monoclinic NaLiThTeO6 (P21); r²SCAN; magnetic moment: 0.0 Bohr magnetons per atom
rhombohedral W2Te3Se (R3m); HSE06; computed electronic band gap: 1.3 eV
tetragonal CsBrO4 (cesium perbromate) (I41/amd); HSE06; computed smallest valence-to-conduction band separation at the same k-point: 5.61 eV
triclinic Hf2Ta2O9 (P-1); HSE06; computed smallest valence-to-conduction band separation at the same k-point: 4.84 eV